| crystal | symmetry | method | result |
|---|---|---|---|
| monoclinic potassium bismuth indium sulfide K2BiInS4 | P2/m | r²SCAN shifted to the HSE06 gap with spin–orbit coupling | refractive index approximately perpendicular to (001) at a wavelength of 589 nm 2.63; index of refraction along b at a wavelength of 589 nm 2.96; RI at 589 nm (vibration direction 3° from a) 2.97 |
| orthorhombic gallium monoxide | Immm | r²SCAN shifted to the HSE06 gap | real part of the refractive index for E ∥ a at 589 nm 2.08; index of refraction along b at a wavelength of 589 nm 2.06; nc(589 nm) 2.23 |
| monoclinic Sr3Si2As4 | C2/c | r²SCAN+rVV10 shifted to the HSE06 gap | refractive index (589 nm, nearly ⊥ bc plane) 3.42; principal index of refraction at λ = 589 nm with vibration direction 3° from c 3.60; index of refraction along b at a wavelength of 589 nm 3.80 |
| Rb2Li4Gd4S9 | C2/m | r²SCAN shifted to the HSE06 gap | refractive index n at 589 nm for polarisation normal to (100) 2.24; index of refraction along b at a wavelength of 589 nm 2.32; nc(589 nm) 2.33 |
| rhombohedral radium technetium fluoride RaTcF6 | R-3m | r²SCAN shifted to the HSE06 gap | index of refraction at 589 nm for light polarized perpendicular to the c-axis 1.61; nc(589 nm) 1.62 |
| trigonal lithium silver ruthenium chloride LiAgRuCl6 | P-31c | r²SCAN shifted to the HSE06 gap | index of refraction at 589 nm for light polarized perpendicular to the c-axis 2.14; nc(589 nm) 3.37 |
| KNa2BO3 | Pmmn | r²SCAN shifted to the HSE06 gap | real part of the refractive index for E ∥ a at 589 nm 1.56; index of refraction along b at a wavelength of 589 nm 1.53; nc(589 nm) 1.58 |
| orthorhombic C2H6AlCl3Se | Pbcm | r²SCAN+rVV10 shifted to the HSE06 gap | real part of the refractive index for E ∥ a at 589 nm 1.71; index of refraction along b at a wavelength of 589 nm 1.69; nc(589 nm) 1.74 |
| triclinic C11H11CaNO7 | P-1 | r²SCAN+rVV10 shifted to the HSE06 gap | n(589 nm) at 56° from the b axis 1.59; n(589 nm) at 34° from the b axis 1.85; RI at 589 nm (vibration direction 22° from a) 1.92 |
| monoclinic C9H10N2O4S | P21 | r²SCAN+rVV10 shifted to the HSE06 gap | RI at 589 nm (vibration direction 3° from a) 1.73; index of refraction along b at a wavelength of 589 nm 1.73; refractive index approximately perpendicular to (001) at a wavelength of 589 nm 1.84 |
| orthorhombic rubidium bismuth hydride Rb4BiH | Cmcm | r²SCAN+rVV10 shifted to the HSE06 gap | real part of the refractive index for E ∥ a at 589 nm 2.41; index of refraction along b at a wavelength of 589 nm 2.54; nc(589 nm) 2.29 |
| LiAgPd2F8 | Cmmm | r²SCAN shifted to the HSE06 gap | real part of the refractive index for E ∥ a at 589 nm 2.37; index of refraction along b at a wavelength of 589 nm 2.04; nc(589 nm) 2.81 |